{"compound": "tmeda adsorbed on Al-terminated NiAl(100)", "system": "tmeda: tetramethylethylenediamine", "method": "detailed balance with unit sticking on rev-vdW-DF2", "remark": "this method missed its lab check on binding energies", "lg(k_des/s⁻¹) at T = 200 °C": 1.8, "lg(k_des/s⁻¹) at T = 300 °C": 4.9, "lg(k_des/s⁻¹) at T = 400 °C": 7.0}
{"compound": "ZrBr₄ on Al-terminated ZrAl₃(110) with the ZrAl₃-type (D0₂₃) structure", "method": "detailed balance with unit sticking on rev-vdW-DF2", "remark": "this method missed its lab check on binding energies", "lg(k_des/s⁻¹) at T = 200 °C": -8.4, "lg(k_des/s⁻¹) at T = 300 °C": -3.9, "lg(k_des/s⁻¹) at T = 400 °C": -0.8}
{"compound": "CpH adsorbed on Al/Cu-terminated θ-CuAl2(101)", "method": "detailed balance with unit sticking on rev-vdW-DF2", "remark": "this method missed its lab check on binding energies", "lg(k_des/s⁻¹) at T = 200 °C": 11.2, "lg(k_des/s⁻¹) at T = 300 °C": 12.3, "lg(k_des/s⁻¹) at T = 400 °C": 13.1}
{"compound": "O₂ on Al/Ru-terminated RuAl(110)", "method": "detailed balance with unit sticking on rev-vdW-DF2", "remark": "this method missed its lab check on binding energies; some starts fell apart, so it may be short-lived", "lg(k_des/s⁻¹) at T = 200 °C": -7.2, "lg(k_des/s⁻¹) at T = 300 °C": -3.1, "lg(k_des/s⁻¹) at T = 400 °C": -0.3}